Calculated properties

We ran r²SCAN molecular dynamics on the recoil ejection of HfF from the surface of rearranged form of amorphous HfO2 with F, then modified (O replaced by 2 F: 3.3 per nm²) (outward normal recoil of the entire HfF group, E = 15.31 eV (1 Hf-O + 5 Hf-F bonds to the substrate, Hf depth 2.21 Å from the topmost atom), 1.19 nm² lateral cell, 0 K, 1 trajectory, ejected fragment = kicked atoms + ligands carried along − any that split off) (remark: may be off, as the trajectory didn't conserve energy well; a learned potential made the glass) and found that its perpendicular kinetic energy of the ejecting fragment, t = 14.71 fs is 13.64 eV, its perpendicular kinetic energy of the ejecting fragment, t = 27.47 fs is 11.13 eV, its perpendicular kinetic energy of the ejecting fragment, t = 46.53 fs is 7.47 eV, its perpendicular kinetic energy of the ejecting fragment, t = 65.2 fs is 5.61 eV, its perpendicular kinetic energy of the ejecting fragment, t = 88.45 fs is 4.05 eV and its perpendicular kinetic energy of the ejecting fragment, t = 114.45 fs is 3.18 eV.
When the point defect Irᵢ in α-quartz SiO₂ (charge 0, spin 1/2, about C1 symmetry, nucleus: Si with 4 O at 1.64 to 2.03 Å and 1 Ir at 2.25 Å, 2.25 Å from the atom with the most spin) is calculated with PBEsol on HSE06 geometries (remark: the isotropic part lacks core polarization), the ²⁹Si isotropic hf coupling (Axx + Ayy + Azz)/3 is 23.6 MHz and the ²⁹Si anisotropic hyperfine parameter b (with A∥ = a + 2b) is 0.33 MHz.